First-principles data

| Formula | System | Functional | Remark | Result |
|---|---|---|---|---|
| T-phase (P42/nmc) Hf0.5Zr0.5O2 (110) film with 6 layers of metal ions and vacuum on both sides | 3.6 x 3.6 x 5.2 Å reference cell for hkl, interleaved Hf and Zr planes, top and bottom surfaces each with 1 H2O adsorbed per 26 Å² cell | PBEsol on r2SCAN+rVV10 geometries | the same calculation in r2SCAN+rVV10 missed its lab check; it may have no barrier to the lower form; only metastable | E_surf (mean of both faces, relative to the crystal and free H2O at 0 K) 0.70 J m⁻²; average adsorption energy E_ads per H2O molecule, referenced to the clean slab (negative if favourable) -1.896 eV |
| self-supporting (100)-cut sheet of tetragonal anatase (I41/amd) TiO2 made up of 7 layers of cations | zero adsorbate coverage | one-shot HSE06 on r2SCAN+rVV10 orbitals and geometries | not checked against measurements | E_surf (mean of both faces) 0.73 J m⁻² |